First-principles data

Q: What does DFT-PBE give for Fe3Sn (space group Fm-3m)?
A: The formation energy from the elements is 0.09 eV/atom.

Task: estimate the RPBE result for InGaTe2 (space group P4/mmm).
Answer: formation energy from the elements -0.24 eV/atom

Task: estimate the SevenNet-0 (machine-learned potential) result for Sr2AgInO4 (space group P4/mmm).
Answer: formation energy from the elements -1.81 eV/atom

Task: estimate the DFT-PBE result for HfZr2GeS8 (space group Pmm2).
Answer: formation energy from the elements -1.11 eV/atom

Q: What does PET-OMAD-S (machine-learned potential) give for Hg3S2Te (space group I-4m2)?
A: The formation energy from the elements is -0.15 eV/atom.

Q: What does PET-MAD-S 1.6 (machine-learned potential) give for PbHgTe2 (space group P3m1) (remark: doubtful: it includes the strain energy of another functional's geometry)?
A: The formation energy from the elements is -0.24 eV/atom.

Task: estimate the MACE-MPA-0 (machine-learned potential) result for PbSi2CGe2 (space group Imm2).
Answer: formation energy from the elements 0.41 eV/atom

Q: What does PBE+D3 give for InGa3P2Sb2 (space group Pm) (remark: doubtful: it includes the strain energy of another functional's geometry)?
A: The formation energy from the elements is -0.18 eV/atom.

Task: estimate the DFT (r2SCAN) result for CsScHf2O6 (space group Amm2).
Answer: formation energy from the elements -3.37 eV/atom

Q: What does DFT (LDA) give for Ir2Ni6GeSi7 (space group Pm) (remark: doubtful: it includes the strain energy of another functional's geometry)?
A: The formation energy from the elements is -0.59 eV/atom.

Q: What does DFT-PBE give for In5B2P4As3 (space group R3m)?
A: The formation energy from the elements is 0.15 eV/atom.

Task: estimate the DFT-PBE result for Ta2VSi6 (space group C222).
Answer: formation energy from the elements -0.44 eV/atom

Q: What does DFT-PBE give for K5Ag3 (space group P3m1)?
A: The formation energy from the elements is 0.09 eV/atom.

Task: estimate the DFT (LDA) result for ordered AlP0.4As0.6 (space group R3m) (remark: doubtful: it includes the strain energy of another functional's geometry).
Answer: formation energy from the elements -0.51 eV/atom

Task: estimate the DFT-PBE result for In6SbBi5 (space group Pmm2).
Answer: formation energy from the elements -0.01 eV/atom

Q: What does PET-OMat-S (machine-learned potential) give for Ti3S2 (space group R32)?
A: The formation energy from the elements is -0.93 eV/atom.

Task: estimate the DFT-PBE result for MoReSe4 (space group P-6m2) (remark: doubtful: it includes the strain energy of another functional's geometry).
Answer: formation energy from the elements -0.36 eV/atom

Q: What does LAK give for Ir2PtPdSi4 (space group Pm)?
A: The formation energy from the elements is -0.64 eV/atom.

Task: estimate the LAK result for HfTaN2 (space group P4/mmm) (remark: doubtful: it includes the strain energy of another functional's geometry).
Answer: formation energy from the elements -1.29 eV/atom

Task: estimate the DFT-PBE result for RuZr3Ni2Si3 (space group P3m1).
Answer: formation energy from the elements -0.50 eV/atom

Task: estimate the LAK result for MoGeSi (space group I4mm) (remark: doubtful: it includes the strain energy of another functional's geometry).
Answer: formation energy from the elements -0.18 eV/atom

Q: What does SevenNet-l3i5 (machine-learned potential) give for ordered Sn0.75Ge0.25O (space group Cm) (remark: doubtful: it includes the strain energy of another functional's geometry)?
A: The formation energy from the elements is -1.12 eV/atom.

Task: estimate the DFT (LDA) result for an isolated sheet of ordered W0.5Mo0.5S2 (remark: doubtful: it includes the strain energy of another functional's geometry).
Answer: formation energy from the elements -1.06 eV/atom

Task: estimate the DFT-PBE result for LaIr2 (space group Fd-3m) (remark: doubtful: it includes the strain energy of another functional's geometry).
Answer: formation energy from the elements -0.68 eV/atom